DFT results

Formula  Symmetry  Case  Theory  Remark  Ionization potential [eV]
bismuth oxide Bi2O3  Pbcn, No. 60  (010) surface plane, t_film = 7.8 Å  GGA-PBEsol  -  4.86
Cd3S2Te  P3m1  (11-20) surface, 8.5 Å film  HISS+SOC  -  6.20
calcium manganese fluoride CaMnF6  Fm-3m, No. 225  (001) surface plane, t_film = 4.0 Å  r²SCAN  -  8.37
BiClO2Pb(110)  Cmcm, No. 63  t_film = 10.2 Å  HSEsol  -  6.01
Na-Ba-Hg-Bi compound NaBaHgBi  F-43m, No. 216  (110) surface plane, t_film = 8.5 Å  HSE  -  3.61
scheelite-type BaO4W(001)  I4_1/a, No. 88  t_film = 12.5 Å  HSE06@PBE  -  8.08
S4Sb6Te5  C2/m, No. 12  nanosheet, 1 monolayer  r2SCAN+D3(BJ)  -  5.48
monazite-type O4SeSr(001)  -  t_film = 3.5 Å  GGA-PBEsol  -  7.17
As2CdGeRb(010)  P-1, No. 2  t_film = 15.6 Å  GGA-PBEsol  -  3.78
SbSeCl  -  sheet  GGA-PBEsol  doubtful  5.82
Pt3S2Se2Te2(010)  Cm, No. 8  t_film = 3.8 Å  r²SCAN  -  5.35
magnesium hafnium oxide MgHfO3  R-3, No. 148  (10-11) surface plane, t_film = 13.1 Å  LDA  -  6.61
O6Si2Zr(001)  C2/c, No. 15  t_film = 5.1 Å  r²SCAN  -  7.42
Sb2S2Te  R-3m  sheet, 1 layer  HSE06+D3  -  6.21
KScSe2  R-3m  (11-20) surface, 7.9 Å film  r²SCAN  -  4.83
vanadium cadmium bromide V2CdBr6  -  neutral Va_Br (next to 1 Cd and 2 V) in a sheet, 27-atom supercell  HISS  not the ground state; doubtful  7.11